Calculated properties

compound & system & theory & remark & isotropic HFCC of ⁶⁷Zn [MHz] & ⁶⁷Zn hyperfine principal value (smallest in magnitude) [MHz] & ⁶⁷Zn HFC tensor principal value of intermediate magnitude [MHz] & principal ⁶⁷Zn hyperfine coupling constant of largest magnitude [MHz] \\
\hline
InGaZnO$_4$ in the amorphous state & Zn atom (neighbours O at 1.90, 1.90 and 1.92 Å; H at 1.71 Å; nearest metal Ga at 3.12 Å; 1.71 Å from the defect) at interstitial H (charge 0; as H on metal; nearest metals Zn at 1.7 Å, Zn at 2.0 Å, Ga at 2.7 Å, Zn at 2.9 Å and In at 3.2 Å) & r²SCAN & a learned potential made the glass; the isotropic part lacks core polarization; this form is never the stable one in HSE06 & -42.6 & -21.7 & -46.8 & -59.4 \\
amorphous In-Ga-Zn oxide (In:Ga:Zn = 1:1:4) & Zn atom (neighbours O at 1.97, 1.98, 1.99 and 2.01 Å; nearest metal Ga at 2.83 Å; 5.25 Å from the defect) at an O vacancy holding one H (charge 0; as H on metal; the missing O was bonded to 4 Zn; nearest metals Zn at 1.5 Å, Zn at 2.3 Å, Zn at 2.9 Å, Zn at 3.1 Å and Zn at 3.2 Å) & LAK on r²SCAN geometries & not checked against measurements; a learned potential made the glass; it may ionize in a larger cell; the isotropic part lacks core polarization; this form is never the stable one in HSE06 & 25.7 & 25.1 & 25.2 & 27.0 \\
a-InGaZnO (In:Ga:Zn = 1:1:2) & Zn atom (neighbours O at 1.90, 1.92, 2.00 and 2.06 Å; nearest metal Zn at 2.76 Å; 4.83 Å from the defect) at an O vacancy (charge +1; the missing O was bonded to 1 In, 1 Ga and 2 Zn; nearest metals In at 1.8 Å, Zn at 2.4 Å, Zn at 2.4 Å, Ga at 2.7 Å and Zn at 3.4 Å) & r²SCAN & not checked against measurements; a learned potential made the glass; the isotropic part lacks core polarization; this form is never the stable one in HSE06 & 6.9 & 6.3 & 6.4 & 8.1 \\
amorphous Ga-Zn oxide (Ga:Zn = 1:5) & Zn atom (neighbours O at 1.93, 1.95 and 1.96 Å; nearest metal Ga at 2.67 Å; 4.94 Å from the defect) at an O vacancy holding one H (charge 0; as H on metal; the missing O was bonded to 1 Ga and 2 Zn; nearest metals Zn at 1.8 Å, Zn at 2.1 Å, Zn at 2.7 Å, Zn at 2.8 Å and Ga at 2.8 Å) & LAK on r²SCAN geometries & not checked against measurements; a learned potential made the glass; the structure isn't a minimum in HSE06; the isotropic part lacks core polarization; this form is never the stable one in HSE06 & 218 & 206 & 208 & 240 \\
a-InGaZnO (In:Ga:Zn = 1:3:2) & Zn atom (neighbours O at 1.90, 1.94, 2.02 and 2.15 Å; nearest metal Zn at 2.78 Å; 1.58 Å from the defect) at an O vacancy (charge +1; the missing O was bonded to 2 Ga and 2 Zn; nearest metals Zn at 1.6 Å, Ga at 1.8 Å, Ga at 2.3 Å, Zn at 2.4 Å and Ga at 3.4 Å) & LAK on r²SCAN geometries & not checked against measurements; a learned potential made the glass; the isotropic part lacks core polarization; this form is never the stable one in HSE06 & 44.6 & 38.4 & 40.0 & 55.6 \\
amorphous In-Zn oxide (In:Zn = 1:1) & Zn atom (neighbours O at 1.95, 1.99, 2.04 and 2.09 Å; nearest metal Zn at 2.80 Å; 2.08 Å from the defect) at an O vacancy (charge +1; the missing O was bonded to 2 In and 1 Zn; nearest metals In at 2.0 Å, Zn at 2.1 Å, In at 2.2 Å, In at 3.1 Å and In at 3.3 Å) & LAK on r²SCAN geometries & not checked against measurements; a learned potential made the glass; it may ionize in a larger cell; the isotropic part lacks core polarization; this form is never the stable one in HSE06 & 10.6 & 8.0 & 8.6 & 15.3 \\
amorphous In-Zn-O with In:Zn = 1:3 & Zn atom (neighbours O at 1.94, 1.95, 2.03 and 2.04 Å; H at 1.85 Å; nearest metal In at 2.85 Å; 1.85 Å from the defect) at interstitial H (charge 0; as H on metal; nearest metals Zn at 1.8 Å, Zn at 2.0 Å, In at 2.3 Å, In at 3.0 Å and Zn at 3.1 Å) & HSE06 on r²SCAN geometries & a learned potential made the glass; the structure isn't a minimum in HSE06; the isotropic part lacks core polarization; this form is never the stable one in HSE06 & -42.5 & -35.0 & -40.7 & -51.9 \\
amorphous Ga-Zn oxide (Ga:Zn = 1:1) & Zn atom (neighbours O at 2.00, 2.13, 2.14 and 2.24 Å; nearest metal Zn at 2.81 Å; 1.55 Å from the defect) with the most spin in its sphere at an O vacancy (charge +1; the missing O was bonded to 1 Ga and 3 Zn; nearest metals Zn at 1.6 Å, Zn at 1.7 Å, Zn at 2.4 Å, Ga at 3.1 Å and Ga at 3.3 Å) & LAK on r²SCAN geometries & not checked against measurements; a learned potential made the glass; the isotropic part lacks core polarization; this form is never the stable one in HSE06 & 321 & 310 & 310 & 343 \\